DFT results

tetragonal Fe₃H (iron hydride) [I4/mmm] / r²SCAN / maximum local magnetic moment 2.59 μB / spontaneous magnetization 2.42 T / unsigned degree of spin polarisation at E_F 34 % / magnetic energy difference ΔE = E_other − E_FM (lowest-energy other order) 332 meV per magnetic atom
orthorhombic ordered GeSe₀.₅S₀.₅ [Pmn2₁] / rev-vdW-DF2 / ρ 4.86 g cm⁻³
TiCoB [Pnma] / r²SCAN / ρ 6.37 g cm⁻³ / energy above the convex hull of competing phases 77 meV per atom / atomisation energy per atom 5.82 eV/atom / density of states at the Fermi energy 0.54 per eV per atom
TaCo3Ru4 [Im-3m] / r²SCAN / magnetization M 1.43 Bohr magnetons per atom
monoclinic Tm₂GeTe₄ [P2/c] / r²SCAN+rVV10 / ρ 6.98 g cm⁻³ / energy above the convex hull of competing phases 29 meV per atom
triclinic MoGe₂P₆ [P1̄] / r²SCAN+rVV10 / ρ 4.48 g cm⁻³ / atomisation energy per atom 4.03 eV/atom / density of states at the Fermi energy 0.04 per eV per atom
monoclinic MnBeHBO₅ [P2₁/c] / a learned potential, on a structure that the potential relaxed and DFT didn't / MLIP-relaxed volume (no DFT relaxation) 7.61 Å³/atom / ΔE_f with both energy and relaxation from an ML potential instead of DFT -2.208 eV/atom / MLIP energy above competing phases (MLIP-relaxed structure, no DFT relaxation) 69 meV per atom
Sc2S5 [Cc] / r²SCAN+rVV10 / average volume per atom 21.4 Å³/atom
triclinic GaCuGeP₃ [P1̄] / r²SCAN+rVV10 / magnetization M 0.00 Bohr magnetons per atom
monoclinic CrWO₄ (chromium tungsten oxide) [C2/m] / HSE / magnetization M 0.00 Bohr magnetons per atom
orthorhombic Mn₃FeB₂ (manganese iron boride) [Fmm2], (001) surface plane / r²SCAN / surface energy γ 2.70 J/m^2
hexagonal ordered FeSn₀.₅Ge₀.₅ [P6/mmm] / r²SCAN / magnetization M 0.01 Bohr magnetons per atom
Bi2FePdO6 [Pc] / r²SCAN+U+rVV10 / average volume per atom 12.8 Å³/atom
trigonal MnCu₂ intermetallic [P3̄m1] / r²SCAN / calculated bandgap energy 0.00 eV
monoclinic Co₂SnO₅ (cobalt tin oxide) [P2₁/c], non-spin-polarized / r²SCAN+U+rVV10 / ρ 6.79 g cm⁻³
monoclinic TaV₅C₃ (tantalum vanadium carbide) [C2/m], (001) surface plane / r²SCAN / surface energy γ 2.82 J/m^2
rhombohedral AlZnGeN₃ [R3̄m] / r²SCAN / formation energy from the elements -0.51 eV/atom
CaAs2P [P-1] / r²SCAN / magnetization M 0.00 Bohr magnetons per atom
monoclinic SnPdFeGeS₄ [P2₁] / r²SCAN+rVV10 / ρ 5.68 g cm⁻³ / energy above the convex hull of competing phases 58 meV per atom / atomisation energy per atom 4.13 eV/atom
monoclinic K₃NaRu₂O₈ (potassium sodium ruthenium oxide) [C2/c] / HSE / calculated bandgap energy 2.47 eV
tetragonal In₂GePo [I4̄2d] / r²SCAN+rVV10 / magnetization M 0.00 Bohr magnetons per atom
Cr2GaGe [P21] / r²SCAN / ρ 6.85 g cm⁻³ / energy above the convex hull of competing phases 83 meV per atom / atomisation energy per atom 3.42 eV/atom / density of states at the Fermi energy 0.30 per eV per atom
triclinic ordered Sn₀.₂₅Ge₀.₂₅Si₀.₅ [P1̄], non-spin-polarized / r²SCAN / ρ 4.20 g cm⁻³ / atomisation energy per atom 4.07 eV/atom / density of states at the Fermi energy 0.093 per eV per atom
Mo2O5 [C2/c] / a learned potential, on a structure that the potential relaxed and DFT didn't / MLIP-relaxed volume (no DFT relaxation) 11.63 Å³/atom / ΔE_f with both energy and relaxation from an ML potential instead of DFT -1.953 eV/atom / MLIP energy above competing phases (MLIP-relaxed structure, no DFT relaxation) 36 meV per atom